Calculated properties

A (001) slab of intermetallic Hf6MnZn5 in #71 (6.8 Å film) was studied in vdW-DF-cx (remark: doubtful: it includes the strain energy of another functional's geometry), where its surface energy equals 2.2 J/m2. Within r2SCAN+rVV10, a (010) slab of AlGaS2Se in #8 (11.2 Å film) is found to have a surface energy of 0.5 J/m2. In at the Pb position (In_Pb) in barium lead titanium oxide BaPbTi2O6 in #38 (1 in 4) was studied in PBEsol (remark: doubtful: it relaxed to a cell whose proportions differ from the given one's by over 8%), where its computed widest DOS gap near the Fermi level EF equals 1.381 eV and its computed energy gap between occupied and unoccupied states equals 0.316 eV. Within r2SCAN, the barium scandium aluminum oxide Ba3ScAlO6 in #63 is found to have a computed band gap Eg of 2.1 eV. Within LDA (VWN), Ga2S2Te in R-3m is found to have a computed band gap Eg of 0.0 eV. barium monoaluminate (BaAl2O4) in #5 was studied in HSE06+BSE, where its BSE refractive index at 589 nm equals 1.803. Measurements on BaAl2O4 (P63) find a refractive index of 1.683 (at 589 nm). Within MACE-MPA-0 (machine-learned potential), the strontium platinum gallium germanide Sr3PtGa3Ge2 in #189 (remark: without LO-TO splitting) is found to have a maximum zone-center phonon frequency (no LO-TO splitting) of 161 1/cm. Within LDA, a (110) slab of BaSrCdPBi in #36 (13.3 Å film) is found to have a VBM depth below vacuum of 3.0 eV. Within r2SCAN, Sb substituting for Mo (site 2 of 3) in TaMo3Se6Te2 in P3m1 (1 in 9) (remark: doubtful: it includes the strain energy of another functional's geometry) is found to have an energy of substitution of 3.7 eV. Within PBEsol+DMFT, a (001) slab of tantalum vanadium nitride TaV2N in #12 (5.6 Å film) is found to have a largest screened d-shell local moment in the paramagnetic phase of 1.214 μ_B, a largest instantaneous d-electron local moment of 2.241 μ_B and a quasiparticle mass enhancement 1/Z of 1.838. Within r2SCAN+rVV10, neutral Ge on the Br site (Ge_Br) (5-fold site) in Ba4GeBr4 in #12 (27-atom cell) (remark: doubtful: the moment doesn't fit the electron count, so bands are partly filled on this k-mesh) is found to have a M_tot per cell of 2.001 μ_B and a largest on-site spin moment of 0.943 μ_B. Sn3HfSSe7 in #156 was studied in ωB97X, where its computed widest DOS gap near the Fermi level EF equals 5.656 eV and its computed energy gap between occupied and unoccupied states equals 5.656 eV.